At the r²SCAN level, a single O atom inserted into amorphous Ru₈₀P₂₀ (in one cell, at the highest saddle of the easiest endless path, with nearby atoms Ru 1.99, Ru 2.02, Ru 2.03, Ru 2.20, Ru 2.32 Å away) (remark: a learned potential made the glass) shows an imaginary vibrational frequency of O in the fixed host (lowest of three modes) of 195 cm⁻¹, a vibrational frequency of O in the fixed host (middle of three modes) of 519 cm⁻¹ and a vibrational frequency of O in the fixed host (highest of three modes) of 557 cm⁻¹.